The (10-11) surface of V3Mn2Al2 (R-3m) (10.6 Å film) was studied in DFT-r2SCAN (remark: doubtful), where its E_surf equals 2.45 J/m2.

Within DFT-HSE06, the RbNbS3(110) surface (Cmc21, No. 36) (d_slab = 12.2 Å) (remark: doubtful: the cells may differ in a second way, such as a distortion that only some of them made, so their differences needn't come from the stated change) is found to have a theoretical bandgap of 0.97 eV.

Within DFT-PBEsol, a neutral H interstitial defect (H_i) in CoNi3Ge2Si2 (Amm2, No. 38) (cell size N_atoms = 32) is found to have a N(E) within ~0.4 eV of EF of 0.236 states/eV per atom.

Within DFT (LDA), Bi replacing W (BiW) (next to 1 S and 5 Se) in TaW3S3Se5 (P1, No. 1) (1 in every 6 substituted) is found to have a N(E) within ~0.4 eV of EF of 0.455 states/eV per atom.

A neutral Sc-on-Co antisite in ScCoIn5 (P4/mmm) (28-atom cell) was studied in DFT-HSE06, where its N(E) within ~0.4 eV of EF equals 0.367 states/eV per atom.

Within DFT-r2SCAN, a neutral C interstitial defect (C_i) in CrRh2Co (I4/mmm, No. 139) (cell size N_atoms = 32) is found to have a maximum displacement of a host atom from its unrelaxed position of 0.171 Å.

the Ir2B3(10-10) surface (P63/mmc, No. 194) (d_slab = 8.0 Å) was studied in r2SCAN+D3(BJ)-ATM, where its E_surf equals 2.00 J/m2.

Within AM05, P replacing O (PO) (site 3 of 4) in Ba2ZnO3 (C2/c, No. 15) (1 in every 12 substituted) is found to have a total spin moment per cell of 1 μB and a highest spin moment of any atom of 0.589 μB.

Within HSEsol, the ordered PbS0.2Se0.4Te0.4(010) surface (C2/m, No. 12) (d_slab = 8.8 Å) (remark: doubtful: it includes the strain energy of another functional's geometry) is found to have an E_surf of 0.30 J/m2.

Within AM05, ordered Sr2Al0.5Ga2.5 (Amm2, No. 38) (remark: doubtful: it includes the strain energy of another functional's geometry) is found to have a ΔE_mix vs. Cmcm Sr2Ga3 and Cmcm Sr2Al3 of -5.088 meV/atom.

A neutral Se interstitial (Se_i) in α-BiSeO3Cl (cell size N_atoms = 24) was studied in DFT-HSE06, where its theoretical maximum bandgap in the neighbourhood of the Fermi energy equals 3.489 eV and its theoretical highest occupied to lowest unoccupied eigenvalue gap equals 3.489 eV.

The (100) surface of KP (P212121) (15.0 Å film) was studied in MS-PBEl (remark: doubtful: the gap is so narrow that the bands may be crossed or inverted), where its theoretical bandgap equals 0.04 eV.